gas-phase dissociative electron attachment e⁻ + SbMe2(iPr) → SbMe(iPr)⁻ + CH3 by PBE0-D3(BJ)//ωB97X-D3(BJ) (remark: not checked against measurements) → thermochemical threshold at 0 K 1.58 eV
gas-phase ion-pair formation e⁻ + SnH2Et2 → SnHEt2⁺ + H⁻ + e⁻ by PBE0-D3(BJ)//ωB97X-D3(BJ) (remark: not checked against measurements) → thermochemical threshold at 0 K 8.99 eV
gas-phase DI process e⁻ + Ru(CO)(PH3) → 2e⁻ + Ru(PH3)⁺ + CO by PBE0-D3(BJ)//ωB97X-D3(BJ) (remark: not checked against measurements; a ground state's spin is unsure) → thermochemical threshold at 0 K 8.53 eV
gas-phase dissociative ionization e⁻ + PCl2(NEtMe) → PCl(NEtMe) + Cl⁺ + 2 e⁻ by PBE0-D3(BJ)//ωB97X-D3(BJ) (remark: not checked against measurements) → thermochemical threshold at 0 K 16.45 eV
gas-phase ion-pair dissociation e⁻ + VOF2 → VOF⁺ + F⁻ + e⁻ by PBE0-D3(BJ)//ωB97X-D3(BJ) (remark: not checked against measurements) → thermochemical threshold at 0 K 11.08 eV
RuCl2(CO)3⁻ formation from gaseous RuCl2(CO)4 by electron-induced dipolar dissociation with loss of CO⁺ by PBE0-D3(BJ)//ωB97X-D3(BJ) (remark: not checked against measurements) → thermochemical threshold at 0 K 12.37 eV
gas-phase dissociative electron attachment e⁻ + C6H5F → Ph + F⁻, parent molecule: fluorobenzene by r²SCAN-D4//ωB97X-D3(BJ) (remark: not checked against measurements) → thermochemical threshold at 0 K 2.03 eV
gas-phase dissociative electron attachment e⁻ + GaMeI → GaMe + I⁻ by B2GP-PLYP-D3(BJ)//ωB97X-D3(BJ) (remark: not checked against measurements) → thermochemical threshold at 0 K -1.14 eV
the gas-phase ion-pair formation e⁻ + InMe2(OAc) → InMe2⁺ + OAc⁻ + e⁻ by ωB97M-V//ωB97X-D3(BJ) (remark: not checked against measurements) → thermochemical threshold at 0 K 7.24 eV
appearance of F⁺ from gaseous C2F5Br under electron impact (co-products: CF2BrCF2 + 2 e⁻), parent molecule: bromopentafluoroethane by r²SCAN-D4//ωB97X-D3(BJ) → thermochemical threshold at 0 K 22.61 eV
appearance of F⁺ from gaseous AsOF3 under electron impact (co-products: AsOF2 + 2 e⁻) by ωB97M-V//ωB97X-D3(BJ) (remark: not checked against measurements) → thermochemical threshold at 0 K 21.68 eV
the gas-phase ion-pair formation e⁻ + Hf(OMe)3(SMe) → Hf(OMe)3⁺ + SMe⁻ + e⁻ by B2GP-PLYP-D3(BJ)//ωB97X-D3(BJ) (remark: not checked against measurements) → thermochemical threshold at 0 K 8.11 eV